H1 Na1 O4 S1 (P21/c); GW (G0W0 from r²SCAN); calculated lowest direct bandgap 9.82 eV; quasiparticle weight at the valence band maximum 0.82; CBM quasiparticle weight Z 0.88
Pd1 Rh4 Ti5 (Pmmm); r2SCAN; normalized volume derivative of the magnetic moment, (V/M)(dM/dV) 4.00; bulk modulus −V(∂P/∂V) 189 GPa
Ga1 Rh4 Zn3 (I4/mmm); r2SCAN; plasma energy ħω_p 6.65 eV; vF,rms 7.85 ×10⁵ m/s; electrical resistivity times electron MFP 9.11 ×10⁻¹⁶ Ω m²; minimum plasma frequency 6.49 eV; ωp,max 6.72 eV; ρ0λ along the best axis 8.83 ×10⁻¹⁶ Ω m²
As1 Ga2 Mn1 O8 (Cmmm); r²SCAN+U; CIE 1976 lightness 48; a* value -5; colour coordinate b* -6; C* (CIELAB color) 8
Zr2Rh5InB2 (P4/mbm); r2SCAN; unscreened plasma energy of the conduction electrons 3.96 eV; smallest principal Drude plasma energy ħω_p 1.92 eV; ħω of the lowest plasmon 13.46 eV; solar absorptance of an opaque sample 46 %; visible light transmission (VLT) through a 10 nm film 26 %; width of the hyperbolic region 0.00 eV
MgCu2-type CeNi2; r2SCAN; compression modulus 134 GPa
Ba2Sr2Pt (C2/m); r²SCAN+rVV10; average Ba Bader charge 0.71 e; average Sr Bader charge 0.40 e; average Pt Bader charge -2.22 e
C9H21Cl2N3OPt (P-1); r²SCAN+rVV10; electron effective mass 4.50 m0
Rb3K3PuI8 (R-3m); r²SCAN+U; mean Bader basin volume V_Bader of Rb 31.0 Å³; mean Bader basin volume V_Bader of K 23.9 Å³; mean Bader basin volume V_Bader of Pu 26.9 Å³; mean Bader basin volume V_Bader of I 61.2 Å³
Ba2MgZn3Sn4 (P-4m2); r2SCAN; per-atom electron population of the occupied Sn(5p) states 3.8; occupied Sn 5p band centre relative to EF -2.39 eV
Ca1 Pu2 Se4 (I-42d); r²SCAN shifted to the HSE06 gap; ordinary refractive index at 589 nm 3.23; c-axis refractive index at 589 nm 3.26
Cr1 In1 O6 Sr3 (R-3c); r²SCAN+U; total magnetic moment per atom 0.00 μB/atom
Br2 F8 K1 (C2/m); r²SCAN+rVV10; energy above the convex hull 56 meV per atom; E_coh per atom 2.37 eV atom⁻¹; mass density 3.10 g cm⁻³
Y4AgZn3 (P4/mmm); r2SCAN; real part ε1 of the complex permittivity for 633 nm light -0.58; imaginary part of the dielectric function at 633 nm 15
Ag1 F5 In1 Li1 (C2/c); r2SCAN; per-atom electron population of the occupied Ag(4d) states 10; occupied Ag 4d band center relative to the valence band maximum -0.59 eV; per-atom electron population of the occupied In(5s) states 0.4; occupied In 5s band center relative to the valence band maximum -6.36 eV; per-atom electron population of the occupied In(5p) states 0.5; occupied In 5p band center relative to the valence band maximum -4.67 eV
Ti2Pd8As (Immm); r2SCAN; real part ε1 of the complex permittivity for 633 nm light 7.3; imaginary part of the dielectric function at 633 nm 31
Cu8 La1 Sc3 (P3m1); r2SCAN; La 5d partial density of states at the Fermi level per eV per La atom 1.14; La 4f partial density of states at the Fermi level per eV per La atom 0.19; Sc 3d partial density of states at the Fermi level per eV per Sc atom 1.03; Cu 3d partial density of states at the Fermi level per eV per Cu atom 0.12
K5TcO6 (C2/m); r2SCAN; dNN(Tc–O) 1.89 Å; dNN(K–O) 2.58 Å
La3 Ni4 Sn4 (Immm); r2SCAN; per-atom electron population of the occupied La(5d) states 2.1; occupied La 5d band centre relative to EF -2.11 eV; per-atom electron population of the occupied La(4f) states 0.2; occupied La 4f band centre relative to EF -1.38 eV; per-atom electron population of the occupied Ni(3d) states 8.9; occupied Ni 3d band centre relative to EF -1.52 eV
C16H13IN2O (P-1); r²SCAN+rVV10 shifted to the HSE06 gap; direct-transition absorption onset at α = 1 × 10⁴ cm⁻¹ 4.11 eV; calculated absorption onset relative to the band gap 0.02 eV; direct-transition absorption onset at α = 10 × 10⁴ cm⁻¹ 4.16 eV; α at 589 nm (direct transitions only) 0.00 per μm; ideal PCE at 0.5 μm absorber thickness (direct transitions only) 0.0 %
TiV2Rh (F-43m); r2SCAN; reflectivity (450 nm) 59 %; reflectivity (550 nm) 65 %; reflectivity (633 nm) 57 %; reflectivity (650 nm) 56 %
Ba2 Ca1 In2 O6 (I4/mmm); r²SCAN shifted to the HSE06 gap; ordinary refractive index at 589 nm 2.04; c-axis refractive index at 589 nm 2.01
ZnFeSnO4 (P4122); r²SCAN+U; Vzz(Zn) 1.81 ×10²¹ V/m²; quadrupole asymmetry parameter for zinc 0.53; size of the Zn NMR quadrupolar coupling CQ 5.34 MHz; max. NQR freq. (Zn) 1.53 MHz; Vzz(Fe) 18.0 ×10²¹ V/m²; quadrupole asymmetry parameter for iron 0.18
Ca3 Mn2 O12 W2 (P1); r²SCAN+U; largest sphere-integrated spin magnetic moment 3.28 Bohr magnetons
C18H34B2FeN2 (P-1); r²SCAN+rVV10; dNN(H–C) 1.08 Å; dNN(H–B) 1.22 Å; minimum C–C interatomic distance 1.43 Å; dNN(N–C) 1.48 Å; dNN(Fe–C) 2.03 Å
Ca2 Pd4 Sn3 Zn1 (P-4m2); r2SCAN; per-atom electron population of the occupied Sn(5p) states 3.1; occupied Sn 5p band centre relative to EF -2.83 eV
SrMg5In2 (Immm); r2SCAN; rigidity modulus 21.9 GPa; E 55.0 GPa; Poisson's ratio (μ) 0.25; mass density 3.42 g cm⁻³; bulk modulus −V(∂P/∂V) 37.2 GPa; universal anisotropic index 1.0
Co1 Sc4 Zr1 (C2/m); r2SCAN; avg. spin mag. moment per Co integration sphere 1.23 Bohr magnetons
C16H22N2O20P4Zn3 (P-1); r²SCAN+rVV10 shifted to the HSE06 gap; long-wavelength refractive index 1.68; ε∞ 2.81; optical constant n at 589 nm 1.70; long-wavelength birefringence 0.199; birefringence at 589 nm 0.220; Abbe number 38
Cu1 Ir1 Pt1 Zr1 (Pmmm); r2SCAN; compression modulus 220 GPa
In1 Na1 Te1 (Cmcm); HSE06; calculated band gap Eg 0.36 eV
Fe3RhIr (Cmcm); r2SCAN; Fe 3d partial density of states at the Fermi level per eV per Fe atom 0.83; Rh 4d partial density of states at the Fermi level per eV per Rh atom 0.37; Ir 5d partial density of states at the Fermi level per eV per Ir atom 0.26